Compound; Space group; Case; Functional; Remark; Valence band maximum below the vacuum level [eV]
CaGa2As2; R-3m; (11-20) surface, 4.0 Å film; PBE; -; 4.07
HfGeO4; Cmmm; (100) surface, 12.9 Å film; SCAN; -; 8.30
w-InN; -; (10-10)-oriented surface, 15.5 Å thin film; optB88-vdW; -; 5.28
ScSbSe2Te; R3m, rhombohedral; 2D form, 1 ML; LDA; doubtful; 6.22
SnPbSe2; -; 2D form; LDA; doubtful; 4.04
diamond-cubic Ge; -; (001)-oriented surface, 10.0-Å-thick slab passivated with hydrogen; PBEsol; -; 4.71
vacancy-ordered double perovskite Rb2PdCl6; -; (111)-oriented surface, 22.7 Å thin film; PBEsol; -; 6.66
PtS2; P-3m1; sheet, 1 layer; LDA; -; 6.56